DFT results

orthorhombic ZrSi2 (Cmcm, no. 63), free-standing 1.73 nm thick (010) film, 11 atomic layers thick, Si surface and Zr subsurface layers on each side, 2.14 Å apart before relaxation by r2SCAN meta-GGA → relaxed interlayer distance between layers 1 and 2 from the top 2.237 angstrom, relaxed interlayer distance between layers 2 and 3 from the top 0.679 angstrom, relaxed interlayer distance between layers 3 and 4 from the top 1.580 angstrom